Simulation summary

PaCo2Ir (space group P4/mmm); r²SCAN; average volume per atom 14.9 Å3/atom
Cu3Au-type Ni3In; r²SCAN; average volume per atom 12.7 Å3/atom
Y2Co2In (space group Immm); r²SCAN; average volume per atom 20.6 Å3/atom
Cu5Au2Al2 (space group C2/m); r²SCAN; average volume per atom 13.8 Å3/atom
Pd14AuSb (space group Amm2); r²SCAN; average volume per atom 15.4 Å3/atom
PtAg4Au (space group C2/m); r²SCAN; average volume per atom 16.9 Å3/atom
Y3Sc7Rh4 (space group C2/m); r²SCAN; average volume per atom 22.3 Å3/atom
La2Au3ZnIn4 (space group P-4m2); r²SCAN; average volume per atom 23.9 Å3/atom